ZrNbMn4 (P-3m1, No. 164), (10-10)-oriented surface, film thickness 4.2 Å by r2SCAN+rVV10 => vacuum work function 3.73 eV
YInSnBr6 (P312), neutral Br vacancy, 27-atom cell by r2SCAN+rVV10 => net μ_spin per cell 1 μ_B, maximum spin magnetic moment on a single atom 0.331 μ_B
Au2Ga2Sb (P63/mmc), neutral Sb-on-Au antisite, 30-atom cell, from the pure elements by r²SCAN => E_form 0.89 eV
ZrTa2C3 (I4/mmm, No. 139), (001)-oriented surface, film thickness 6.8 Å by r2SCAN+rVV10 (remark: doubtful: it includes the strain energy of another functional's geometry) => specific surface energy 2.06 J/m^2